Calculated properties

compound; space group; system; theory; remark; result; experiment
TaCrFe2Ir12; Pmm2; -; PBEsol+DMFT; not the ground state; "largest lasting moment of a d shell in the paramagnet 1.976 μB; largest instantaneous moment of a d shell 2.500 μB; mass enhancement of the quasiparticles 2.210"; -
Nb3Ru4Al; P4/mmm; -; PET-MAD-S 1.6 (machine-learned potential); -; volume 15 Å³ per atom; -
NbAu4; I4/mmm; -; DFT (PBEsol); -; density of states within about 0.2 eV of the Fermi level 0.501 states/eV per atom; -
YScO4; Cm; -; r2SCAN+rVV10; -; formation energy -3.2 eV per atom; -
ordered Mg0.5Zn0.5O; P4/nmm; (1 0 0)-oriented surface, 7.5 Å thick layer; SevenNet-0 (machine-learned potential); -; surface energy 1.8 J/m²; -
Cd2HgS2Se; Cmc2_1; (1 0 0)-oriented surface, 6.3 Å thick layer; DFT (PBEsol); -; calculated smallest direct gap 1.522 eV; -
LaNbO4; P2_1; neutral vacant La site, 24-atom supercell, elemental reference states; HSE06 hybrid DFT; -; formation energy 14.4 eV; -
Pb3SnSSe3; Amm2; neutral vacant Sn site, 32 atoms per supercell; LAK; doubtful: the cells may differ in a second way, such as a distortion that only some of them made, so their differences needn't come from the stated change; "calculated widest gap near the Fermi level 0.451 eV; calculated gap between filled and empty levels 0.451 eV"; -
Al; R-3m; -; r2SCAN meta-GGA; -; "lattice constant a 2.820 Å; lattice constant c 20.93 Å; density 2.798 g/cm³; mean distance to the nearest neighbour 2.820 Å; shortest distance between two atoms 2.820 Å"; Al (cubic, Fm-3m): density = 2.7 g/cm³ (293 K)
Sr2Ti2AsSbOF2; I4mm; (1 0 0)-oriented surface, 4.0 Å thick layer; DFT (PBEsol); -; surface energy 0.9 J/m²; -
zircon-type HfSiO4; -; K at the Hf position, on 1 of 8 sublattice sites; HSE06 hybrid DFT; -; "calculated widest gap near the Fermi level 6.204 eV; calculated gap between filled and empty levels 0.000 eV; net spin moment of the cell 3 μB; largest spin moment on one atom 0.249 μB"; undoped HfSiO4 (amorphous): band gap = 6.0 eV
Cu3Sn; P63/mmc; Sb substituting for Cu, 1 in 18; SG4; -; density of states within about 0.4 eV of the Fermi level 0.290 states/eV per atom; -